First-principles data

Rh_2 adsorbed on C54-phase TiSi₂(001), clean surface, lowest-energy isomer located, incl. any surface reaction by r²SCAN+rVV10 (remark: may include a change of the surface itself; it reacts with the surface, and a lower structure may well be missing; the thin slab distorts; the surface is metastable, as it has a lower form) => shortest Rh-Rh distance within the cluster 2.72 Å, net Bader charge on the cluster -3.04 e, adhesion energy against the free cluster frozen in this shape (positive if bound) 13.55 eV